First-principles data

We ran DD-PBE0 on HSE06 geometries on Re on Al's site in α-Al2O3 (space group R-3c) (charge +2, spin 1, about C1 symmetry, nucleus: Al with 6 O at 1.84 to 1.96 Å, 3.33 Å from the atom with the most spin, the higher in axial coupling's size of 2 such) and found that its e²qQ/h of ²⁷Al is -1.96 MHz and its net unpaired spin inside the atomic Voronoi polyhedron is 0.006 electrons.
We ran DD-PBE0 on HSE06 geometries on Be on Al's site next to Li on Al's site in wurtzite AlN (space group P63mc) (charge -1, spin 1, about C1 symmetry, nucleus: Al with 4 N at 1.88 to 1.89 Å, 1.89 Å from the atom with the most spin) and found that its e²qQ/h of ²⁷Al is -2.67 MHz and its net unpaired spin inside the atomic Voronoi polyhedron is 0.001 electrons.